Calculations on the reaction Si-O + H2O → Si-OH + H-O of one molecule with one Si-O bond in amorphous SiOₓ with x = 1.5 (modelled as Si44O66) (at one 1.63 Å bond picked as typical, with the attacked Si bonded to 4 O, and the leaving O to 2 Si at an angle of 156° to the bond) with rev-vdW-DF2 on r2SCAN+rVV10 geometries (remark: not checked against measurements; the glass is a bond-switching model) yield an insertion energy of the intact molecule from the gas phase to a site beside the bond in the empty glass of -0.35 eV.
With rev-vdW-DF2 on r2SCAN+rVV10 geometries, we obtain for the reaction Sc-O + H2O → Sc-OH + H-O of one molecule with one Sc-O bond in a-Sc₂O₃ (at one 2.31 Å bond picked as typical, with the attacked Sc bonded to 7 O, and the leaving O to 4 Sc at angles of 90°, 100° and 132° to the bond) (remark: not checked against measurements; a learned potential made the glass; other bonds change too; the search is unsure in glasses with a metal) an insertion energy of the intact molecule from the gas phase to a site beside the bond in the empty glass of 1.01 eV.
With r2SCAN on r2SCAN+rVV10 geometries, we obtain for the reaction Si-O + HBr → Si-Br + H-O of one molecule with one Si-O bond in amorphous carbon-doped silicon oxide (SiCOH) with a methyl/Si molar ratio of unity (represented by Si₂₂C₂₂O₃₃H₆₆) (at one 1.65 Å bond picked for a low product, with the attacked Si bonded to 3 O and 1 C, and the leaving O to 2 Si at an angle of 128° to the bond) (remark: not checked against measurements; the glass is a bond-switching model) an insertion energy of the intact molecule from the gas phase to a site beside the bond in the empty glass of 0.11 eV.
With r2SCAN+rVV10, we obtain for the reaction Si-H + HF → Si-F + H2 of one molecule with one Si-H bond in amorphous Si₄₄N₆₂H₂₆ (a model of SiN:H at 20 at.% H concentration) (at one 1.47 Å bond picked as typical, with the attacked Si bonded to H at 1.47, N at 1.74, N at 1.75 and N at 1.77 Å, and the leaving H to 1 Si) (remark: not checked against measurements; the glass is a bond-switching model) an insertion energy of the intact molecule from the gas phase to a site beside the bond in the empty glass of -0.79 eV.
Calculations on the reaction Si-C + H2 → Si-H + H-C of one molecule with one Si-C bond in amorphous SiOCN with 11% H (modelled as Si40O40N18C10H14) (at one 1.84 Å bond picked as typical, with the attacked Si bonded to 1 O, 2 N and 1 C, and the leaving C to 2 H and 2 Si at angles of 106°, 113° and 114° to the bond) with rev-vdW-DF2 on r2SCAN+rVV10 geometries (remark: not checked against measurements; the glass is a bond-switching model) yield an insertion energy of the intact molecule from the gas phase to a site beside the bond in the empty glass of -0.15 eV.
With PBE0-D3(BJ) on r2SCAN+rVV10 geometries, we obtain for the reaction Si-O + HCl → Si-Cl + H-O of one molecule with one Si-O bond in OSG (SiCOH) with one methyl group per three Si atoms (modeled as Si₃₀C₁₀O₅₅H₃₀) (at one 1.63 Å bond picked as typical, with the attacked Si bonded to 3 O and 1 C, and the leaving O to 2 Si at an angle of 144° to the bond) (remark: not checked against measurements; the glass is a bond-switching model) an insertion energy of the intact molecule from the gas phase to a site beside the bond in the empty glass of 0.31 eV.
Calculations on the reaction Si-O + H2 → Si-H + H-O of one molecule with one Si-O bond in P-doped silica glass (PSG, atomic P/Si = 1/8, Si₃₂P₄O₇₄ supercell) (at one 1.62 Å bond picked as typical, with the attacked Si bonded to 4 O, and the leaving O to 2 Si at an angle of 137° to the bond) with r2SCAN on r2SCAN+rVV10 geometries (remark: not checked against measurements; the glass is a bond-switching model) yield an insertion energy of the intact molecule from the gas phase to a site beside the bond in the empty glass of 0.14 eV.
With r2SCAN+rVV10, we obtain for the reaction Al-O + NH3 → Al-NH2 + H-O of one molecule with one Al-O bond in a-Al₂O₃ (at one 1.88 Å bond picked for a low transition state, with the attacked Al bonded to 5 O, and the leaving O to 3 Al at angles of 94° and 131° to the bond) (remark: not checked against measurements; a learned potential made the glass; other bonds change too; the search is unsure in glasses with a metal) an insertion energy of the intact molecule from the gas phase to a site beside the bond in the empty glass of -0.84 eV.
Calculations on the reaction La-O + NH3 → La-NH2 + H-O of one molecule with one La-O bond in a-LaAlO₃ (at one 2.28 Å bond picked for a low transition state, with the attacked La bonded to 6 O, and the leaving O to 3 La at angles of 103° and 114° to the bond) with PBE0-D3(BJ) on r2SCAN+rVV10 geometries (remark: not checked against measurements; a learned potential made the glass; other bonds change too; the search is unsure in glasses with a metal) yield an insertion energy of the intact molecule from the gas phase to a site beside the bond in the empty glass of -1.00 eV.
Calculations on the reaction Si-N + H2 → Si-H + H-N of one molecule with one Si-N bond in non-crystalline SiCN hydrogenated to 39 at.% H (cell formula Si₃₆N₂₂C₂₈H₅₄) (at one 1.75 Å bond picked for a low transition state, with the attacked Si bonded to 2 N and 2 C, and the leaving N to 1 H and 2 Si at angles of 108° and 115° to the bond) with rev-vdW-DF2 on r2SCAN+rVV10 geometries (remark: not checked against measurements; the glass is a bond-switching model) yield an insertion energy of the intact molecule from the gas phase to a site beside the bond in the empty glass of -0.12 eV.
With r2SCAN on r2SCAN+rVV10 geometries, we obtain for the reaction Si-F + HCl → Si-Cl + HF of one molecule with one Si-F bond in fluorosilicate glass (SiOF) with 7% F (modelled as Si36F8O68) (at one 1.58 Å bond picked for a low product, with the attacked Si bonded to 1 F and 3 O, and the leaving F to 1 Si) (remark: not checked against measurements; the glass is a bond-switching model) an insertion energy of the intact molecule from the gas phase to a site beside the bond in the empty glass of -0.19 eV.
Calculations on the reaction Zr-O + HCl → Zr-Cl + H-O of one molecule with one Zr-O bond in a-ZrO₂ (at one 2 Å bond picked for a low transition state, with the attacked Zr bonded to 6 O, and the leaving O to 2 Zr at an angle of 146° to the bond) with rev-vdW-DF2 on r2SCAN+rVV10 geometries (remark: not checked against measurements; a learned potential made the glass; other bonds change too; the search is unsure in glasses with a metal) yield an insertion energy of the intact molecule from the gas phase to a site beside the bond in the empty glass of 0.90 eV.